Calculated properties

ordered NiGa0.75Al0.25 (P4/mmm); r2SCAN; optical absorption per unit volume of a small spherical particle in water between 400 and 700 nm 21 μm²/μm³; optical absorption per unit volume of a small spherical particle in water between 700 and 1350 nm 11 μm²/μm³